Computed values

compound  system  functional  remark  IR intensity per cell with the field normal to the surface [km/mol]
hydroxylated α-cristobalite SiO₂(101) (single silanols, 4.9 OH/nm²)  band of the Hf-O stretch of OH bonded to Al and Hf (mixed with the Al-O stretch of OH bonded to Al and Hf; one mode per cell) at the reacting site after the step Hf-O-H* + AlMe3 → Hf-O-AlMe2* + CH4 (earlier: HfCl4 binds at O-H and loses Cl as HCl, then H2O replaces the grafted group's Cl with OH, releasing HCl (three times)), computational cell 1.6 nm² in area  r2SCAN+rVV10  not checked against measurements; the product may have lower forms  12